First-principles data

## α-quartz silicon dioxide, C–As defect pair (CO–AsSi), spin magnetic moments of 2 and 1 μB in charge states +3 and +2, respectively, metastable in charge state +2
DFT (r2SCAN) results
remark: it has rearranged away from the named sites; one charge is never the lowest (negative U); the same atoms are lower as another defect; the spin is unsure; the pair isn't bound at some charges; an unsure charge correction; such values missed their lab check
lattice relaxation energy in charge state +3, starting from the relaxed structure of charge state +2: 1.22 eV
Huang-Rhys parameter for charge state +3, from the relaxed geometry of charge state +2: 41
effective phonon energy ħΩ in charge state +3, along the +3/+2 configuration coordinate: 23 meV
lattice relaxation energy in charge state +2, starting from the relaxed structure of charge state +3: 1.49 eV
Huang-Rhys parameter for charge state +2, from the relaxed geometry of charge state +3: 42
effective phonon energy ħΩ in charge state +2, along the +3/+2 configuration coordinate: 30 meV

## orthorhombic hafnium dioxide [Pca2_1], Sr substituting for Hf (SrHf), μ_tot(q = -1) = 1 μB, μ_tot(q = -2) = 0 μB
DFT (r2SCAN) results
remark: one charge is never the lowest (negative U); from an extrapolated curve; such values missed their lab check
lattice relaxation energy in charge state -1, starting from the relaxed structure of charge state -2: 0.90 eV
Huang-Rhys parameter for charge state -1, from the relaxed geometry of charge state -2: 28

## monoclinic ZrO2 [P21/c], Ti on Zr's site, net spin 2 μB at charge +2 and 1 μB at charge +1
DD-r²SCAN results
remark: the same atoms are lower as another defect; from an extrapolated curve; such values missed their lab check
lattice relaxation energy in charge state +2, starting from the relaxed structure of charge state +1: 1.12 eV
Huang-Rhys parameter for charge state +2, from the relaxed geometry of charge state +1: 28

## 4H-carborundum, P–P defect pair (PSi–PC), on a hexagonal C lattice site and a quasi-cubic Si lattice site, total spin moment 1 μB in the +1 charge state and 0 μB in the 0 charge state
DD-r²SCAN results
remark: one charge is never the lowest (negative U); such values missed their lab check
lattice relaxation energy in charge state +1, starting from the relaxed structure of charge state 0: 0.86 eV
Huang-Rhys parameter for charge state +1, from the relaxed geometry of charge state 0: 16
effective phonon energy ħΩ in charge state +1, along the +1/0 configuration coordinate: 50 meV
lattice relaxation energy in charge state 0, starting from the relaxed structure of charge state +1: 0.62 eV
Huang-Rhys parameter for charge state 0, from the relaxed geometry of charge state +1: 12
effective phonon energy ħΩ in charge state 0, along the +1/0 configuration coordinate: 49 meV

## h-BN [P63/mmc], vacancy of B, net spin 1 μB at charge 0 and 2 μB at charge -1
hybrid DFT (HSE06) results
remark: may be a broken-symmetry spin state; such values missed their lab check
lattice relaxation energy in charge state 0, starting from the relaxed structure of charge state -1: 0.44 eV
Huang-Rhys parameter for charge state 0, from the relaxed geometry of charge state -1: 5.6
effective phonon energy ħΩ in charge state 0, along the 0/-1 configuration coordinate: 65 meV
lattice relaxation energy in charge state -1, starting from the relaxed structure of charge state 0: 0.44 eV
Huang-Rhys parameter for charge state -1, from the relaxed geometry of charge state 0: 5.6
effective phonon energy ħΩ in charge state -1, along the 0/-1 configuration coordinate: 65 meV